| formula | case | theory | remark | result |
|---|---|---|---|---|
| amorphous HfO₂ film surface with an areal OH density of 6.7/nm² | reaction [C5H7O2]* + MoCl5 → Cl* + [C5H7O2]MoCl4* at a full inhibitor layer of acetylacetone (enol) (bound by Hacac + OH* → C5H7O2* + H2O; 3.3 per nm²), 1.19 nm² periodic slab model | optB88-vdW//r2SCAN+rVV10 | not checked against measurements; one patch of a glass that a learned potential made | ΔE_TS (vs. separated reactants) 0.35 eV; reaction energy to the adsorbed products, relative to the separated reactants -0.12 eV |
| amorphous SiO₂ film surface with an areal OH density of 4.1/nm² | reaction Mo(CO)6 → Mo(CO)5* + CO at a full inhibitor layer of octylphosphonic acid (bound by OctPO3H2 + OH* → PC8H18O3* + H2O; 4.1 per nm²), at a gas pressure of 10 Pa, in a 1.45 nm² simulation cell | transition-state theory on HSE06-D3(BJ)//r2SCAN+rVV10 | not checked against measurements; from a constrained structure, not a true saddle; one patch of a glass that a learned potential made; the final products' energy is unknown; the slab has a lower form; with estimated vibrations | log10(net TOF / s⁻¹) at 150 °C, without competing reactions -71.6; log10(net TOF / s⁻¹) at 250 °C, without competing reactions -58.0; log10(net TOF / s⁻¹) at 350 °C, without competing reactions -48.8 |
| clean W(110) surface | reaction MoO2(acac)2 → MoO(acac)2* + O* (MoO2(acac)2 = bis(acetylacetonato)dioxomolybdenum) at a full inhibitor layer of butanethiol (bound by BuSH → C4H9S* + ½ H2; 6.1 per nm²), at a gas pressure of 10 Pa, in a 1.48 nm² simulation cell | transition-state theory on optB88-vdW//r2SCAN+rVV10 | not checked against measurements; from a constrained structure, not a true saddle; the final products' energy is unknown; with estimated vibrations | log10(net TOF / s⁻¹) at 150 °C, without competing reactions -64.9; log10(net TOF / s⁻¹) at 250 °C, without competing reactions -53.6; log10(net TOF / s⁻¹) at 350 °C, without competing reactions -45.8 |
| bare TiN(100) | TiI4 adsorbed on a full inhibitor layer of aniline (bound by aniline → C6H6N* + ½ H2; 4.5 per nm²), 1.78 nm² cell | r2SCAN+rVV10 | not checked against measurements | molecular adsorption energy (negative if bound) -0.53 eV |
| bare Ru(0001) | reaction Ru(tmm)(CO)3 → Ru(tmm)(CO)2* + CO* (Ru(tmm)(CO)3 = tricarbonyl(trimethylenemethane)ruthenium) at a full inhibitor layer of diethyl sulfide (bound by Et2S → C2H5S* + C2H5*; 2.5 per nm²), 1.57 nm² cell | r2SCAN+rVV10 | not checked against measurements; the inhibitors move aside, over an unknown barrier; the top may be a constrained point on the way into the layer | ΔE_TS (vs. separated reactants) 0.39 eV; change in transition-state energy on inhibition, inhibited minus uninhibited, most favourable site on each surface 4.33 eV |
| clean Cu(110) surface | reaction Ru(tmm)(CO)3 → Ru(tmm)(CO)2* + CO* (Ru(tmm)(CO)3 = tricarbonyl(trimethylenemethane)ruthenium) at a full inhibitor layer of aniline (bound by aniline → C6H6N* + ½ H2; 3.7 per nm²), at a gas pressure of 10 Pa, in a 1.08 nm² simulation cell | transition-state theory on optB88-vdW//r2SCAN+rVV10 | not checked against measurements; from a constrained structure, not a true saddle; the product can fall back, so it assumes a further step that takes 1 s; with estimated vibrations | log10(net TOF / s⁻¹) at 150 °C, without competing reactions -11.3; log10(net TOF / s⁻¹) at 250 °C, without competing reactions -11.8; log10(net TOF / s⁻¹) at 350 °C, without competing reactions -12.1 |